{"compound": "tetragonal FeSi2", "system": "scandium on the iron site, 25% Sc", "method": "r2SCAN meta-GGA", "mean density of states in a window of roughly ±0.4 eV centred on E_F [states/eV per atom]": 0.297, "spin polarization P close to the Fermi level [%]": 60.55, "total magnetic moment per cell [μB]": 4.986, "maximum atom-resolved spin moment [μB]": 1.690}
{"compound": "(10-10)-oriented Sc6IrAs2 surface", "space_group": "P-62m", "system": "19.0 Å film", "method": "DFT-LDA", "calculated band gap [eV]": 0.0}
{"compound": "AuInTe2", "space_group": "Pccm", "system": "sheet, 2 layers", "method": "HSE06+D3", "cleavage energy E_cl [J/m2]": 0.2}
{"compound": "(110)-oriented Fe5Ir surface", "space_group": "P4/mmm", "system": "7.9 Å film", "method": "r2SCAN meta-GGA", "mean nearest-neighbor separation [Å]": 2.474, "geometric slab thickness excluding atomic radii [Å]": 6.277, "shortest interatomic distance d_min [Å]": 2.429}
{"compound": "Zr5AlSn2", "space_group": "C2/c", "system": "neutral zirconium-on-aluminum antisite, 32-atom cell", "method": "r2SCAN meta-GGA", "average outward movement of the atoms coordinating the defect site [Å]": 0.027, "largest displacement magnitude among host-lattice atoms [Å]": 0.068}
{"compound": "HfTiPt2Se8", "space_group": "C2", "system": "neutral Ti-on-Pt antisite (site 1 of 2), 36-atom cell, from the pure elements", "method": "r2SCAN+D3(BJ)-ATM+SOC", "remark": "doubtful: it includes the strain energy of another functional's geometry", "formation enthalpy [eV]": -2.7}
{"compound": "ZrFe5Ga7", "space_group": "C2", "system": "neutral gallium monovacancy (next to 6 Fe, 7 Ga and 1 Zr), 26-atom cell", "method": "HISS", "mean density of states in a window of roughly ±0.4 eV centred on E_F [states/eV per atom]": 0.264, "spin polarization P close to the Fermi level [%]": -7.02, "total magnetic moment per cell [μB]": 24.65, "maximum atom-resolved spin moment [μB]": 3.048}
{"compound": "Rh2Ni2AsP", "space_group": "P4mm", "system": "platinum on the rhodium site (next to 1 P), 1 in 8", "method": "PET-MAD-S 1.6 (machine-learned potential)", "substitutional energy [eV]": 0.8}
{"compound": "Ba2ScBiO6", "space_group": "Fm-3m", "system": "neutral oxygen monovacancy, 30-atom cell", "method": "HSE06 hybrid DFT", "calculated maximum bandgap in the neighbourhood of the Fermi energy [eV]": 2.787, "calculated E_gap (HOMO-LUMO) [eV]": 2.787}
{"compound": "NbW2MoB4", "space_group": "Amm2", "method": "r2SCAN meta-GGA", "cell length a [Å]": 6.204, "b lattice parameter [Å]": 3.193, "c-axis lattice parameter [Å]": 8.550}
{"compound": "(100)-oriented Pb5SSe3Te surface", "space_group": "I4mm", "system": "6.5 Å film", "method": "r2SCAN meta-GGA", "E_surf [J/m2]": 0.4}
{"compound": "ScPdAu4", "system": "slab model of the (010) surface, about 9 Å thick (on the ordered crystal's own axes), with Zn for the outermost Au", "method": "HSE06 hybrid DFT", "calculated band gap [eV]": 0.0}
{"compound": "Hf2ZrN4", "space_group": "Cmcm", "method": "DFT (PBEsol)", "formation energy per atom [eV per atom]": -1.8}
{"compound": "Mg2Cd3Se2Te3", "space_group": "I-4m2", "system": "(100) surface, 6.7 Å film", "method": "WC", "electron affinity χ [eV]": 3.8}
{"compound": "Ag2Cu4Al", "space_group": "R3m", "method": "rVV10", "calculated band gap [eV]": 0.0}
{"compound": "orthorhombic ErCrO3", "method": "HSE12", "maximum atom-resolved spin moment [μB]": 2.978, "expt.": "ordered moment 5.2 μB (for Er, 4.2 K)"}
{"compound": "LaNiO6I", "space_group": "P312", "method": "SOGGA", "maximum atom-resolved spin moment [μB]": 1.539}
{"compound": "As4Se3", "space_group": "R-3m", "method": "r2SCAN+D3(BJ)", "cell length a [Å]": 3.749, "c-axis lattice parameter [Å]": 39.39}
{"compound": "(100)-oriented Mg2C3 surface", "space_group": "C2/m", "system": "18.6 Å film", "method": "DFT (PBEsol)", "calculated band gap [eV]": 0.8}
{"compound": "AlBSb2", "space_group": "I-42d", "method": "DFT-LDA", "remark": "doubtful: the gap is so narrow that the bands may be inverted", "hole conductivity effective mass (directional harmonic mean) [m_e]": 0.265}
{"compound": "(001)-oriented RhPt2 surface", "space_group": "I41/amd", "system": "17.4 Å film", "method": "HSE06 hybrid DFT", "remark": "doubtful: it includes the strain energy of another functional's geometry", "E_surf [J/m2]": 2.4}
{"compound": "InGa2N2As", "space_group": "P3m1", "system": "neutral Ga vacancy (next to 4 N), 48-atom cell, from the pure elements", "method": "DFT-LDA", "remark": "doubtful: it includes the strain energy of another functional's geometry", "formation enthalpy [eV]": 3.7}
{"compound": "LiVTiSe4", "space_group": "Cm", "method": "MS-PBEl", "remark": "doubtful: it includes the strain energy of another functional's geometry", "formation energy per atom [eV per atom]": -1.1}
{"compound": "(101)-oriented TiRu5Si4 surface", "space_group": "P4/mmm", "system": "8.6 Å film", "method": "r2SCAN meta-GGA", "E_surf [J/m2]": 2.7}
{"compound": "Fe13Ir3", "space_group": "P4/mmm", "method": "PET-OMat-S (machine-learned potential)", "average volume per atom [Å³/atom]": 12}
{"compound": "Mo4S2Se5Te", "space_group": "Pm", "system": "vanadium on the molybdenum site (next to 2 S, 3 Se and 1 Te), 1 in 16", "method": "HSE06+D3(BJ)", "remark": "doubtful: it includes the strain energy of another functional's geometry", "substitutional energy [eV]": 0.1}
{"compound": "Ca3RhSn3", "space_group": "C2/m", "method": "DFT (PBEsol)", "remark": "without LO-TO splitting", "ω_max(Γ) [cm-1]": 205}
{"compound": "Ca2MnGe2", "space_group": "C2/m", "system": "neutral H interstitial, 30-atom cell", "method": "DFT (PBEsol)", "mean density of states in a window of roughly ±0.4 eV centred on E_F [states/eV per atom]": 0.540, "spin polarization P close to the Fermi level [%]": -3.39, "total magnetic moment per cell [μB]": 0.511, "maximum atom-resolved spin moment [μB]": 3.168}
{"compound": "(100)-oriented Ti2IrGe2 surface", "space_group": "P4/mnc", "system": "12.8 Å film", "method": "HSE06 hybrid DFT", "mean density of states in a window of roughly ±0.2 eV centred on E_F [states/eV per atom]": 0.382}
{"compound": "Ga4PAs2Sb", "space_group": "Pm", "system": "neutral antimony-on-arsenic antisite (site 1 of 2), 32-atom cell, from the pure elements", "method": "HSE06 hybrid DFT", "remark": "doubtful: it includes the strain energy of another functional's geometry", "formation enthalpy [eV]": 0.6}
{"compound": "LaRh2Si2N", "space_group": "I4/mmm", "system": "oxygen on the nitrogen site, 1 in 5", "method": "r2SCAN+rVV10", "remark": "doubtful: it includes the strain energy of another functional's geometry", "substitutional energy [eV]": -1.9}
{"compound": "(100)-oriented Y2Ni2Sn surface", "space_group": "P4/mbm", "system": "7.3 Å film", "method": "WC", "workfunction [eV]": 2.5}